Crystal  Space group  Case  Functional  IP (HSE06) [eV]  Depth of the HSE06 conduction band edge below the vacuum level at the most stable surface [eV]
TlGaO2(OH)2  P2_1/m  (100)-oriented surface  HSE06, as a correction to r2SCAN+rVV10  8.10  5.42
TlIn3O3(OH)5F  Pmn2_1  (010)-oriented surface  HSE06, as a correction to r2SCAN+rVV10  9.08  6.57